MgZnCo2F10 (C2) was studied in optB88-vdW, where its net spin moment equals 0.57 Bohr magnetons per atom. Within B3LYP, LiMnF3 (R-3) is found to have a net spin moment of 0.00 Bohr magnetons per atom. MnSb2Se4 (C2/m) (spins alternating (001) planes) was studied in HSE03, where its net spin moment equals 0.00 Bohr magnetons per atom. Fe5ZnO8 (F-43m) was studied in DFT (PBEsol), where its net spin moment equals 0.96 Bohr magnetons per atom. Experiment gives Zn0.5Fe2.5O4 (alloy, spinel, Fd-3m) a saturation moment per atom of 0.829 μB. Within DFT (r2SCAN), RbV2O5 (Pmmn) is found to have a net spin moment of 0.12 Bohr magnetons per atom. Within DFT (r2SCAN), CrMnSb2 (P-3m1) is found to have a net spin moment of 1.67 Bohr magnetons per atom. Bi2RuFeO6 (Pmm2) was studied in DFT (LDA) (remark: doubtful), where its net spin moment equals 0.33 Bohr magnetons per atom. CeS (Fm-3m) (on the lattice of LaS) was studied in DFT (PBEsol) (remark: doubtful), where its net spin moment equals 0.33 Bohr magnetons per atom. CoZn5O6 (P3m1) (-1% biaxial strain in the (0001) plane) was studied in DFT (PBEsol), where its net spin moment equals 0.25 Bohr magnetons per atom. Within PBE+U, Rb2Mn6O7 (P4_2/mnm) is found to have a net spin moment of 0.00 Bohr magnetons per atom. α-Sr2CrO4 (I4/mmm) was studied in DFT (PBEsol), where its net spin moment equals 0.28 Bohr magnetons per atom. CoNiCu2 (Pmm2) was studied in DFT (LDA), where its net spin moment equals 0.50 Bohr magnetons per atom.